DFT results

Calculations on LiNi3O6 [C2/m] with r²SCAN yield a calculated bandgap energy of 0.7 eV.
Calculations on triclinic V2LuO6 [P-1, triclinic] with r²SCAN+U yield a volume of 12 Å^3/atom.
Calculations on orthorhombic FeBiO4 [Pnc2, orthorhombic] with r²SCAN+U yield a volume of 12 Å^3/atom.
With an optimally tuned hybrid with spin-orbit coupling, we obtain for monoclinic indium germanate (In2Ge2O7) [P2_1/c, monoclinic] a calculated bandgap energy of 4.8 eV. In the lab, In2Ge2O7 (C2/m) shows a band gap of 4.43 eV.
Calculations on KAlTa4Te4 [P4/m] with r²SCAN+rVV10 yield a ΔEf of -0.5 eV atom⁻¹.
With r²SCAN+rVV10, we obtain for a (10-14)-oriented surface of karelianite (vanadium sesquioxide) a γ_surf of 1.8 J/m².
With r²SCAN, we obtain for hexagonal PtNi3Mg2 [P6_3/mmc, hexagonal] a calculated density of 8.45 g/cm³, an energy above the lowest-energy combination of other phases of 42 meV/atom, an atomization energy per atom of 4.19 eV atom⁻¹ and a DOS at the Fermi level of 0.63 per eV per atom.
Calculations on a (10-10)-oriented surface of wurtzite magnesium telluride (against: CdTe) with HSE06, as a correction to r²SCAN+rVV10 yield a HSE06 ionization potential of 6.43 eV and an electron affinity (EA) from the HSE06 hybrid functional of 3.07 eV.
With HSE, we obtain for hexagonal Re3InN6 [P6_3/mcm, hexagonal] a calculated Eg^dir of 1.01 eV and a calculated band gap with SOC of 0.51 eV.
With the study of adsorption in HSE06+D4 (starting from r²SCAN+rVV10's structures), we obtain for a (0001)-oriented surface of trigonal CuGeAsTe [P-3m1, trigonal] a HSE06-D4 adsorption energy of COOH of -0.62 eV, a HSE06-D4 adsorption energy of HCOO of -0.26 eV and a COOH adsorption energy minus HCOO adsorption energy using HSE06 with Grimme's D4 dispersion correction of -0.36 eV.
With r²SCAN+U, we obtain for monoclinic Ti5PtO12 [P2/c, monoclinic] a ΔEf of -2.9 eV atom⁻¹.
With r²SCAN, we obtain for the (110) surface of ZrWMo [Imma] a γ_surf of 3.0 J/m².
With r²SCAN, we obtain for monoclinic AlPt3Pd3MgNaSi3 [Cm, monoclinic] a ΔEf of -0.7 eV atom⁻¹.
With r²SCAN, we obtain for trigonal Th2Sc3CsS6 [P-3m1, trigonal] a shear elastic modulus of 44 GPa and an elastic modulus (E) of 112 GPa.
Calculations on pyrochlore Pd2Dy2O7 (ion: Cu, by: interstitial, directions: 1) with a search for hops corrected in HSE06 (with a learned potential, which alone relaxed some or all structures) yield a HSE06 diffusion barrier for interstitial copper along the most favourable path of 2.13 eV.
Calculations on orthorhombic NbCu2RbSe2S2 [Ama2, orthorhombic] with HSE yield a ΔEf of -0.9 eV atom⁻¹.
Calculations on trigonal CaSrKNF2 [P3m1, trigonal] with HSE yield a calculated bandgap energy of 2.5 eV.
With HSEsol, we obtain for triclinic In4Cd7CuAg4Se15I [P1, triclinic] a calculated density of 5.76 g/cm³ and an energy above the lowest-energy combination of other phases of 26 meV/atom.
With r²SCAN, we obtain for tetragonal WTa4C4 [P4/nmm, tetragonal] a ΔEf of -0.6 eV atom⁻¹.
Calculations on orthorhombic NiCu2Ge [Pmmn, orthorhombic] with r²SCAN yield a K0 of 167 GPa.
With r²SCAN, we obtain for a (211)-oriented surface of tetragonal CuBiBr4 [I4_1/a, tetragonal] a γ_surf of 0.1 J/m².
Calculations on orthorhombic arsenic trioxide (As4O6) [Cmcm, orthorhombic] with a fit to the RPA's screening (on r²SCAN's bands) yield an inverse screening length of 1.21 Å⁻¹.
Calculations on trigonal Cs5F4 [P-3m1, trigonal] with r²SCAN yield a volume of 33 Å^3/atom.
Calculations on cubic yttrium iridate (Y2Ir2O7) [Fd-3m, cubic] with r²SCAN yield a ΔEf of -2.3 eV atom⁻¹.